Simulation summary

Ti2Ag in I4/mmm, tetragonal, +3% biaxial strain in the (001) plane / DFT (PBEsol) / resistivity ρ at 300 K: 20.0 μΩ cm
cristobalite-type boron arsenate in I-4, tetragonal, +1.5% biaxial strain in the (001) plane, other dimensions held / DFT (r2SCAN) / mean NN distance: 1.511 angstrom / min. B–1NN distance: 1.474 angstrom / distance from B to its farthest first-shell neighbor: 1.474 angstrom